Computed values

Within PBEsol, rhombohedral HfAl2SrO6 (R32) is found to have a heat of formation of -3.1 eV atom⁻¹.
Within PBE, rhombohedral TaLi2SbO6 (R3) is found to have a hole eff. mass (directional harmonic avg.) of 2.170 mₑ, a polycrystalline shear modulus in the Voigt-Reuss-Hill approximation of 102.1 GPa, a Hill-averaged Young's modulus of 245.7 GPa, an elastic constant C11 of 254.4 GPa and an elastic constant C12 of 47.30 GPa.